Calculated properties

Ni7Ge8 (P2/m, No. 10) | r2SCAN | reflectivity for light of wavelength 450 nm 47 % | reflectivity for light of wavelength 550 nm 55 % | reflectivity for light of wavelength 633 nm 58 % | reflectivity for light of wavelength 650 nm 58 %
Co2N (Cmmm, No. 65) | r2SCAN | reflectivity for light of wavelength 450 nm 57 % | reflectivity for light of wavelength 550 nm 59 % | reflectivity for light of wavelength 633 nm 61 % | reflectivity for light of wavelength 650 nm 60 %
InAuAg2Ba (Imm2, No. 44) | r2SCAN | reflectivity for light of wavelength 450 nm 57 % | reflectivity for light of wavelength 550 nm 63 % | reflectivity for light of wavelength 633 nm 72 % | reflectivity for light of wavelength 650 nm 73 %
Ir4WMg3 (P4/mmm, No. 123) | r2SCAN | reflectivity for light of wavelength 450 nm 55 % | reflectivity for light of wavelength 550 nm 52 % | reflectivity for light of wavelength 633 nm 51 % | reflectivity for light of wavelength 650 nm 51 %
InAg5Mg4 (P4/mmm, No. 123) | r2SCAN | reflectivity for light of wavelength 450 nm 78 % | reflectivity for light of wavelength 550 nm 76 % | reflectivity for light of wavelength 633 nm 73 % | reflectivity for light of wavelength 650 nm 72 %
Nb5SrO8 (P4/m, No. 83) | r2SCAN | reflectivity for light of wavelength 450 nm 40 % | reflectivity for light of wavelength 550 nm 41 % | reflectivity for light of wavelength 633 nm 37 % | reflectivity for light of wavelength 650 nm 36 %
IrTi3 (Fm-3m, No. 225) | r2SCAN | reflectivity for light of wavelength 450 nm 50 % | reflectivity for light of wavelength 550 nm 56 % | reflectivity for light of wavelength 633 nm 57 % | reflectivity for light of wavelength 650 nm 56 %
Mn3Er2Si5 (P4/mnc, No. 128) | r2SCAN | reflectivity for light of wavelength 450 nm 47 % | reflectivity for light of wavelength 550 nm 49 % | reflectivity for light of wavelength 633 nm 49 % | reflectivity for light of wavelength 650 nm 49 %
Mg2NiCuGe2 (Ibam) | r2SCAN | reflectivity for light of wavelength 450 nm 37 % | reflectivity for light of wavelength 550 nm 36 % | reflectivity for light of wavelength 633 nm 48 % | reflectivity for light of wavelength 650 nm 50 %
Ca3PtGa3 (C2/m) | r2SCAN | reflectivity for light of wavelength 450 nm 44 % | reflectivity for light of wavelength 550 nm 54 % | reflectivity for light of wavelength 633 nm 61 % | reflectivity for light of wavelength 650 nm 61 %
CoVSrAs2 (I-4m2, No. 119) | r2SCAN | reflectivity for light of wavelength 450 nm 38 % | reflectivity for light of wavelength 550 nm 37 % | reflectivity for light of wavelength 633 nm 36 % | reflectivity for light of wavelength 650 nm 36 %
BaSrPtAl (R3m) | r²SCAN+rVV10 | reflectivity for light of wavelength 450 nm 53 % | reflectivity for light of wavelength 550 nm 54 % | reflectivity for light of wavelength 633 nm 61 % | reflectivity for light of wavelength 650 nm 61 %